First-principles data

Compound, Space group, System, Functional, Remark, Result
rhombohedral Br₆CaMgTl₂, R-3, -, PBEsol, -, average electron effective mass 0.52 m0
CoCuCrS4, P222, -, LDA, -, DOS within ~0.4 eV of E_F 0.694 states/eV per atom; degree of spin polarisation around E_F -14.62 %; highest spin moment of any atom 0.780 μ_B
monoclinic ordered Cs₀.₂₅Rb₀.₂₅K₀.₅I, P2/m, external pressure of 2 GPa, PBEsol, without LO-TO splitting, highest-frequency Γ mode without LO–TO splitting 142 cm⁻¹
orthorhombic ordered Pd₂Ag₂Al₀.₅Ga₀.₅, Cmmm, -, PBEsol, -, mass per unit volume 10.45 g/cc; avg. NN distance r_NN 2.681 angstrom; a-axis length 4.080 angstrom; b 18.27 angstrom; c-axis lattice parameter 4.068 angstrom; avg. distance from Al to its 12 NNs 2.674 angstrom
tetragonal Cl₄Cs₂Yb, I4/mmm, -, HSE06, -, average volume per atom 37 A^3/atom
tetragonal AlHf₄Ru, I422, -, r²SCAN, -, DOS within ~0.2 eV of E_F 0.914 states/eV per atom; G_Hill 38.66 GPa; VRH-averaged elastic modulus E 105.7 GPa; single-crystal elastic constant C11 191.7 GPa; single-crystal elastic constant C12 125.9 GPa; single-crystal elastic constant C13 95.67 GPa
FePt3B2, Fmm2, -, r2SCAN-L, doubtful: it includes the strain energy of another functional's geometry, formation energy from the elements 0.1 eV/atom
Ba2ScO3F, P4/nmm, -0.8% uniaxial strain along [001], HSE06, -, calculated minimum direct band gap 5.282 eV; total energy per atom referenced to zero strain 0.334 meV per atom; uniaxial stress σ (positive in tension) -0.803 GPa
cubic GaMn, P2₁3, -, LDA, -, net magnetization 1.3 μB per atom
TiP-type AsZr, P6₃/mmc, [11-20]–[0001] shear strain: +5.4%, PBEsol, -, λ_ep 0.221; mean free path of electrons at 300 K 8.837 nm
Sc4IrZn3, P4/mmm, -, BEEF-vdW, -, average volume per atom 18 A^3/atom
BaC2N2Se2, C2/c, -, PBEsol, -, elastic Debye temperature θ_D 183.3 K